Simulation summary

formula  space group  system  method  result
hexagonal cobalt monoselenide (CoSe)  P6<sub>3</sub>/mmc  under 4 GPa pressure  DFT-PBEsol  change in volume -2.377 %
BiNbO4  P-4m2  -  SevenNet-0 (machine-learned potential)  lowest optical phonon at the zone centre (negative if imaginary) -164.7 cm⁻¹
rhombohedral MgHgSe<sub>2</sub>  R3m  (10-10)-plane biaxial strain: -2%  DFT (LDA)  energy relative to the unstrained cell 4.561 meV/atom; mean in-plane stress, positive in tension -1.327 GPa
tetragonal AgLiBeS<sub>2</sub>  I-4m2  -  HSE06@PBE  theoretical smallest direct gap 3.361 eV